First-principles data

With DD-PBE0 on HSE06 geometries, we obtain for N on O's site next to interstitial F in monoclinic HfO2 in P21/c (charge -1, spin 1/2, on the O site with 3 Hf at a mean 2.08 Å, about C1 symmetry, nucleus: Hf with 6 O at 2.04 to 2.27 Å and 1 N at 2.15 Å, 2.15 Å from the atom with the most spin) (remark: this charge is never the stable one; the isotropic part lacks core polarization) an isotropic ¹⁷⁷Hf hyperfine coupling a of -18.0 MHz and an axial ¹⁷⁷Hf hyperfine coupling b (A∥ = a + 2b) of -0.60 MHz.